When the 121Sb Mössbauer spectrum of RuSbS (space group P21/c) is calculated with DFT-r2SCAN, the Sb isomer shift relative to InSb is -0.36 mm/s, the electric quadrupole interaction parameter eQV_zz for antimony is -16.87 mm/s, the principal component of the electric field gradient at the antimony site is 38.5 ×10²¹ V/m² and the asymmetry parameter of the electric field gradient at Sb is 0.16.
When Ag4 Ba2 In1 Zn3 (space group P-4m2) is calculated with DFT-r2SCAN, the interband part of Im ε(ω) at a photon energy of 3 eV is 3.8 and the interband part of Im ε(ω) at a photon energy of 5 eV is 4.0.
When Ca3 Pd7 Sb4 (space group C2/m) is calculated with DFT-r2SCAN, the ΔHf is -0.79 eV per atom.
We ran DFT-r2SCAN on As1 Rh6 Si3 Sr1 (space group P-6m2) and found that its volume is 15.0 A^3/atom.
We ran DFT-r2SCAN on As2 C2 Ta1 Ti3 (space group P3m1) and found that its average Bader volume of Ti is 9.0 Å3, its average Bader volume of Ta is 12.4 Å3, its average Bader volume of C is 13.4 Å3 and its average Bader volume of As is 20.9 Å3.
We ran DFT-HSE06 on C16H12CoN6S2 (space group C2/c) and found that its calculated E_gap is 3.33 eV.
When TiCl2 (titanium dichloride) (space group Pc) is calculated with r2SCAN+U+rVV10, the mh* along c is 2.3 m_0 and the effective hole mass parallel to b is 4.8 m_0.
When TiCr3Ge2C2 (space group P3m1) is calculated with DFT-r2SCAN, the principal component of the electric field gradient at the titanium site is 0.68 ×10²¹ V/m², the asymmetry parameter of the electric field gradient at Ti is 0.00, the Ti NQCC (absolute value) is 4.08 MHz and the highest-frequency Ti NQR line is 0.874 MHz.
When Na4Sc3InS8 (space group R-3m) is calculated with DFT-r2SCAN, the dNN(Sc–S) is 2.60 Å, the dNN(In–S) is 2.64 Å and the dNN(Na–S) is 2.84 Å.
When As1 F1 O1 (space group P21/c) is calculated with r2SCAN+rVV10, the principal component of the electric field gradient at the arsenic site is -29.4 ×10²¹ V/m², the asymmetry parameter of the electric field gradient at As is 0.24, the As NQCC (absolute value) is 221 MHz, the highest-frequency As NQR line is 112 MHz, the principal component of the electric field gradient at the oxygen site is 11.8 ×10²¹ V/m² and the asymmetry parameter of the electric field gradient at O is 0.55.
We ran DFT-r2SCAN on At1 H1 O4 Zn1 (space group Cc) and found that its H 1s orbital occupancy per atom is 0.3 and its occupied H 1s band centre relative to the VBM is -6.24 eV.
We ran r2SCAN+U on Eu4 Ni1 O12 Ti3 (space group P-1) and found that its magnetization M is 1.20 μB/atom.